First-principles data

With DFT (r2SCAN), we obtain for interstitial O in amorphous In-Ga oxide (In:Ga = 1:5) (at a site where it rests at charge 0 as a peroxide ion, with O bonded to Ga at 2.00 Å, Ga at 2.02 Å, and O bonded to Ga at 1.86 Å, In at 2.52 Å, Fermi level at the conduction band minimum, against ½O2) (remark: a learned potential made the glass; not checked against measurements, and a related check on crystals missed; a single hole may be bound too weakly; one site in one model; includes a lasting rearrangement of the glass) an E$_{f}$ (q = -1) of 0.00 eV.